First-principles data

## Pt4Co4Al in I4/mmm
LDA results
electronic density of states near the Fermi level (within about 0.2 eV): 1.081 states/eV per atom
spin polarization near the Fermi level: -47.10 %
Hill shear modulus: 106.9 GPa
E_VRH: 278.5 GPa
elastic stiffness c11: 361.1 GPa
elastic stiffness c12: 129.6 GPa

## Zn4TeSSe2 in No. 8
PBEsol results
formation energy: -0.61 eV atom⁻¹

## NaLi3O4 in No. 2, P-1 order with 56% unlike pairs
RPA@r2SCAN results
remark: doubtful: it includes the strain energy of another functional's geometry
energy per atom referenced to the Cm atomic arrangement: -31.60 meV/atom

## Sc2BiSb in No. 156, P3m1 order with 12% unlike pairs
HSE06 results
remark: doubtful: it includes the strain energy of another functional's geometry
formation energy: -1.00 eV atom⁻¹

## SrCaN4 in C2, at 6 GPa
PBEsol results
theoretical electronic band gap: 0.00 eV

## MgHg3Te4 in No. 215
MACE-MPA-0 (machine-learned potential) results
B0: 36 GPa

## Sc4Sb3Se in Cmmm, -0.5% biaxial strain in the (001) plane
r²SCAN results
theoretical electronic band gap: 0.00 eV

## Cu2In3Au2 in No. 12
PBEsol results
B0: 102 GPa

## C20H28Se4 in No. 2
SevenNet-l3i5 (machine-learned potential) results
remark: doubtful: it includes the strain energy of another functional's geometry
formation energy: -0.06 eV atom⁻¹

## Hg2Cd2SeTe3 in No. 156
HSE06 results
theoretical electronic band gap: 0.26 eV

## MnFe5PtPd in Amm2
WC results
net magnetic moment μ: 2.16 μ_B/atom

## C10H16N2O3Se4 in C2/c
rVV10 results
remark: doubtful
hole effective mass mh* harmonically averaged over directions: 6.528 m_e

## M'-YTaO4 in P2/c, +1.2% shear strain between [100] and [010]
BEEF-vdW results
ΔE vs. the undeformed cell: 0.359 meV/atom
shearing stress (τ): 0.742 GPa

## Ni3AgSb2Bi in No. 8, +1.5% uniaxial strain along [001]
PBEsol results
theoretical electronic band gap: 0.00 eV

## IrTa2Ge2 in C2/m
r²SCAN results
electronic density of states near the Fermi level (within about 0.2 eV): 0.358 states/eV per atom

## Hf3Pt2NiAl3 in No. 189, +0.8% uniaxial strain along [0001]
PBEsol results
atomic volume: 16.6 A^3/atom